DFT results

Crystal & Space group & Theory & Volume [Å³ per atom] \\
\hline
Cs2Na2PbTe4 & P4_2/mcm & r²SCAN & 45.3 \\
Fe(O2)F6 & P-1 & r2SCAN+rVV10 & 11.8 \\